1. Cd6S5Se [Cm]: WC calculated band gap Eg 0.80 eV